DFT results

Crystal  Symmetry  Functional  Result
Ag22Cd17S8  P-4m2  r²SCAN+rVV10  calculated E$_g$ 0.00 eV
Ti3Mo4C5  R-3m  DFT-r2SCAN  incompressibility 280 GPa
AgMg$_2$(PO$_4$)$_2$  P2$_1$/c  DFT-r2SCAN  incompressibility 87 GPa
Bi2VTe5  P-1  r²SCAN+rVV10  formation energy from the elements -0.32 eV/atom